compound; space group; theory; theoretical least direct gap [eV]; theoretical band gap with spin-orbit coupling [eV]; density [g/cm³]; energy above competing phases [meV/atom]
orthorhombic SnB2O4; Pbcn, #60; HSE06; 3.62; 3.58; 4.08; 56